Calculated properties

compound, symmetry, theory, remark, K_0 [GPa]
Au6CuSn12, R-3, DFT-PBEsol, -, 71
La3Rh2AgIn3, P-62m, PET-MAD-S 1.6 (machine-learned potential), -, 75
monoclinic ordered Cd₀.₂₅Zn₀.₇₅S₀.₅Se₀.₅, Cm, DFT-PBEsol, -, 67
monoclinic CuInSeS, Cc, PET-OMat-S (machine-learned potential), -, 58
monoclinic CrCo₅, Cm, MEAM (force field), -, 203
tetragonal Ti₂TaNi, P4/mmm, SOGGA, doubtful: it relaxed to a cell whose proportions differ from the given one's by over 8%, 165
monoclinic ordered Sn₂Ge₀.₅Si₀.₅C, Pm, PET-OMat-S (machine-learned potential), -, 45
monoclinic NbPt₂Pd₆, C2/m, PET-OMAD-S (machine-learned potential), -, 211
orthorhombic ordered Zn₀.₇₅Cd₀.₂₅Se₀.₁₂₅Te₀.₈₇₅, Pmm2, Stillinger-Weber (force field), -, 59
KAlC2O6, R-3, MACE-MPA-0 (machine-learned potential), -, 57
TaW6, I4/mmm, EAM (force field), -, 289
LaGa3, C2/m, PET-OMat-S (machine-learned potential), -, 64
Sn2SSe2Te, Imm2, DFT-PBEsol, -, 34
orthorhombic LiSrP, Pnma, DFT (r2SCAN), -, 45
orthorhombic AgIn₅, Cmmm, MACE-MPA-0 (machine-learned potential), -, 38
orthorhombic NiPdZn₁₀, Imm2, DFT-PBEsol, -, 120
CrTi2ZrN4, R3m, SevenNet-0 (machine-learned potential), -, 249
Y5Rh2O12, C2/m, DFT-PBEsol, -, 161
tetragonal Mg₃Sc₄Ru, P4/mmm, DFT-PBEsol, -, 61
monoclinic CdMg₄ZnO₆, Cm, MACE-MPA-0+D3(BJ) (machine-learned potential), -, 121
monoclinic NbWMo₂C₂, P2₁, DFT-PBEsol, -, 311
monoclinic Cd₂Hg₄Zn₆Te₅Se₇, C2, MACE-MPA-0 (machine-learned potential), -, 44
NiIn2, Fddd, DFT-PBEsol, -, 98
orthorhombic PdGa₃, Cmcm, PET-MAD-S 1.6 (machine-learned potential), -, 77